Simulation summary

- intermetallic Ca2Pt2Hg (Immm): phonons alone in r2SCAN, at 300 K electron mean free path λ at 300 K (r2SCAN) 12.1 nm
- LuSI (Pmmn), temperature: 300: r2SCAN+rVV10 largest principal value of the lattice thermal conductivity tensor at 300 K from r²SCAN with van der Waals interactions 5.0 W/mK, direction-averaged phonon thermal conductivity of the isotopically pure crystal at 300 K from the Boltzmann transport equation with r2SCAN 3.12 W/mK, four-phonon scattering fraction for heat-carrying modes at 300 K from the Boltzmann transport equation with r2SCAN 21 %, r2SCAN BTE mean free path Λ50 at 50% thermal conductivity accumulation at 300 K 16.4 nm
- PbCu2Te3 (lead copper telluride) (P21/m): r2SCAN, from the optical spectrum Drude plasma energy ħω_p 3.57 eV
- GeF3 (P-1): DD-r2SCANH with spin-orbit coupling calculated band gap 8.4 eV
- Hf2Zr2CN3 (R-3m), wavelength: 800, thickness: 10: PBEsol minimum plasma energy over polarizations 6.65 eV, Ep,mid/Ep,max of the three principal plasma energies 1, optical reflectivity at a wavelength of 800 nm 94 %, plasmonic quality factor −ε1/ε2 at 800 nm 6.34, L* value 82, a* (+ red, − green) 8
- ZrGeSb (Pnma), wavelength: 633, thickness: 10: PBEsol minimum plasma energy over polarizations 2.11 eV, optical reflectivity at a wavelength of 633 nm 46 %, plasmonic quality factor −ε1/ε2 at 633 nm 0.00, L* value 76, a* (+ red, − green) -2, b* color value (+ yellow, − blue) -3
- NaNdTi2O6 (sodium neodymium titanium oxide) (Pmc21): HSE06 (remark: 4f levels left out) calculated smallest direct gap 4.31 eV
- Ag2Hg9Sb4I8 (P-4): r2SCAN, averaged at 300 K ⟨mh*⟩ 2.22 m₀
- CaGaSi (calcium gallium silicide) (P-6m2), wavelength: 480, thickness: 10: r2SCAN minimum plasma energy over polarizations 3.55 eV, Ep,mid/Ep,max of the three principal plasma energies 1, optical reflectivity at a wavelength of 480 nm 48 %, plasmonic quality factor −ε1/ε2 at 480 nm 0.00, L* value 66, a* (+ red, − green) -5
- intermetallic Zr2TcCd (P4/mmm): r2SCAN with the coupling to phonons electronic heat capacity coefficient γel (r2SCAN functional) 15.81 mJ/(mol K²)
- Mg2GaTaO6 (magnesium gallium tantalum oxide) (R3): DD-r2SCANH with spin-orbit coupling excess of the smallest direct bandgap over the fundamental bandgap at the DD-r2SCANH level 0.05 eV
- caesium azide (CsN3) (C2/m): r2SCAN (remark: without LO-TO splitting) top zone-centre optical mode 2090 cm^-1; vs observed: CsN3 (I4/mcm): highest zone-centre phonon = 2022 cm⁻¹ (azide antisymmetric stretch (nu3), infrared active)